DFT results

According to DFT-HSE06, BaPbZr2O6 (space group Amm2) has a magnetic moment of 0.00 μ_B/atom.
At the DFT-r2SCAN level, Sr7Ti9P4O16 (space group Amm2) shows a magnetic moment of 0.00 μ_B/atom.